Computed values

Compound, Space group, Case, Theory, Defect formation enthalpy ΔHf [eV]
HfPt6Cu, P4/mmm, "neutral H_i center, vs. pure elements, 32 atoms/cell", PET-OMAD-S (machine-learned potential), 0.17